Computed values

## Zr2Se3S, sheet
HSE06@PBE results
EA: 4.8 eV

## KYS2 (space group R-3m), (11-20) surface, 10.1 Å film
r2SCAN+D3(BJ) results
valence band maximum below the vacuum level: 4.7 eV